{"compound": "BaPd₆Sb₄", "space_group": "P6̄m2", "system": "neutral point defect V_Sb (6-fold site), 33-atom cell", "method": "HSE", "electronic density of states near the Fermi level (within about 0.4 eV) [states/eV per atom]": 0.383}
{"compound": "ZrV₄Mo", "space_group": "F4̄3m", "method": "revTPSS", "electronic density of states near the Fermi level (within about 0.4 eV) [states/eV per atom]": 1.312}
{"compound": "Ta2Co5NiAl4", "space_group": "I4/mmm", "method": "LDA", "electronic density of states near the Fermi level (within about 0.4 eV) [states/eV per atom]": 0.602}
{"compound": "CaMgY₂", "space_group": "P4mm", "system": "neutral point defect Y_Mg, 32-atom cell", "method": "HSE", "electronic density of states near the Fermi level (within about 0.4 eV) [states/eV per atom]": 1.107}
{"compound": "TaWV₂S₈", "space_group": "Pmm2", "method": "TM", "electronic density of states near the Fermi level (within about 0.4 eV) [states/eV per atom]": 0.420, "spin polarization P close to the Fermi level [%]": -14.42, "largest single-site spin moment (m_max) [μB]": 1.142}
{"compound": "Sn4S3Se3Te2", "space_group": "Pm", "system": "P substituting for S (site 3 of 3), 1 in 6", "method": "HSE12s", "electronic density of states near the Fermi level (within about 0.4 eV) [states/eV per atom]": 0.150}
{"compound": "MgLa₂CoO₆", "space_group": "R3̄", "method": "GGA-PBEsol", "electronic density of states near the Fermi level (within about 0.4 eV) [states/eV per atom]": 0.391, "spin polarization P close to the Fermi level [%]": -84.19, "largest single-site spin moment (m_max) [μB]": 0.737}
{"compound": "HfPtPd₂Te₈", "space_group": "P3m1", "system": "neutral point defect V_Te (site 7 of 8), 36-atom cell", "method": "r²SCAN+SOC", "electronic density of states near the Fermi level (within about 0.4 eV) [states/eV per atom]": 0.443}
{"compound": "LaYBi", "space_group": "I4/mmm", "method": "LDA", "electronic density of states near the Fermi level (within about 0.4 eV) [states/eV per atom]": 0.987}
{"compound": "ordered Ga₀.₅Al₀.₅As", "space_group": "Cm", "system": "neutral point defect As_Ga, 40-atom cell", "method": "LDA", "electronic density of states near the Fermi level (within about 0.4 eV) [states/eV per atom]": 0.377}
{"compound": "damiaoite (PtIn₂)", "method": "r²SCAN", "electronic density of states near the Fermi level (within about 0.4 eV) [states/eV per atom]": 0.404}
{"compound": "MoPAs", "space_group": "C2/m", "system": "Se substituting for P, 1 in 12", "method": "GGA-PBEsol", "electronic density of states near the Fermi level (within about 0.4 eV) [states/eV per atom]": 0.331}
{"compound": "MoPtNi4", "space_group": "F-43m", "method": "SG4", "electronic density of states near the Fermi level (within about 0.4 eV) [states/eV per atom]": 0.998}
{"compound": "A15 Mo₃Ge", "system": "point defect Na_Mo, 1 in 24", "method": "r²SCAN+rVV10", "electronic density of states near the Fermi level (within about 0.4 eV) [states/eV per atom]": 0.485}
{"compound": "CsCl-type FeAl", "system": "point defect Cd_Al, 1 in 16", "method": "r²SCAN+rVV10", "remark": "doubtful: the cells may be in different spin or electronic states, so their differences needn't come from the stated change", "electronic density of states near the Fermi level (within about 0.4 eV) [states/eV per atom]": 0.917, "spin polarization P close to the Fermi level [%]": -62.68, "cell spin magnetic moment [μB]": 34.13, "largest single-site spin moment (m_max) [μB]": 2.576}
{"compound": "Sr₄Pt₂Cd₆Al₇Ga", "space_group": "I4̄2m", "method": "r²SCAN+SOC", "remark": "doubtful", "electronic density of states near the Fermi level (within about 0.4 eV) [states/eV per atom]": 0.404}
{"compound": "SrLaNiO₄", "space_group": "I4mm", "system": "point defect Cd_Ni, 1 in 5", "method": "GGA-PBEsol", "electronic density of states near the Fermi level (within about 0.4 eV) [states/eV per atom]": 0.173, "spin polarization P close to the Fermi level [%]": -10.71, "cell spin magnetic moment [μB]": 0.819, "largest single-site spin moment (m_max) [μB]": 0.159}
{"compound": "Ti₃In", "space_group": "Pm3̄n", "system": "point defect Mg_In, 1 in 8", "method": "HSE", "electronic density of states near the Fermi level (within about 0.4 eV) [states/eV per atom]": 0.959}
{"compound": "Cu₄Pd₂AuSn", "space_group": "Amm2", "method": "BLYP", "electronic density of states near the Fermi level (within about 0.4 eV) [states/eV per atom]": 0.337}
{"compound": "Ru₂Al₃", "space_group": "I4/mmm", "system": "point defect Mo_Al (next to 6 Al and 8 Ru), 1 in 15", "method": "HSE", "electronic density of states near the Fermi level (within about 0.4 eV) [states/eV per atom]": 0.164}
{"compound": "Pd₉NiSn₂", "space_group": "P4/mmm", "system": "point defect Cd_Pd (site 2 of 4), 11.1% Cd", "method": "r²SCAN", "remark": "doubtful: the run may have ended in a false, metastable or unconverged electronic or spin state", "electronic density of states near the Fermi level (within about 0.4 eV) [states/eV per atom]": 0.613, "spin polarization P close to the Fermi level [%]": -35.29, "cell spin magnetic moment [μB]": 1.444, "largest single-site spin moment (m_max) [μB]": 1.058}
{"compound": "K₃ScTa₂O₉", "space_group": "P3̄m1", "system": "point defect W_Ta, 1 in 6", "method": "HSE", "electronic density of states near the Fermi level (within about 0.4 eV) [states/eV per atom]": 0.411}
{"compound": "TiMo2Se6", "space_group": "P3m1", "system": "As substituting for Se (site 6 of 6), 1 in 24", "method": "HISS", "electronic density of states near the Fermi level (within about 0.4 eV) [states/eV per atom]": 0.140}
{"compound": "Ti₄As₃", "space_group": "I4̄3d", "system": "neutral point defect As_Ti, 28-atom cell", "method": "GGA-PBEsol", "electronic density of states near the Fermi level (within about 0.4 eV) [states/eV per atom]": 0.709}